HSE gives AlF6LiRb2 (P-3m1) (under biaxial strain of -3% in the (11-20) plane) (remark: without LO-TO splitting) a highest Γ-point phonon frequency of 731 cm-1.
SCAN predicts that SrTl (Pm-3m) (lattice parameters set to SrCd values) (remark: without LO-TO splitting) has a highest Γ-point phonon frequency of 87 cm-1.
GGA-PBEsol gives CGaSc2Y (P4/mmm) (remark: without LO-TO splitting) a highest Γ-point phonon frequency of 461 cm-1.
GGA-PBEsol gives CuGeNb2 (P4/mmm) (remark: without LO-TO splitting) a highest Γ-point phonon frequency of 277 cm-1.